DFT results

r2SCAN+U run on Li4Co3Sn3Nb2O16 (Cm, #8) finished: ΔE_f = -2.15 eV atom⁻¹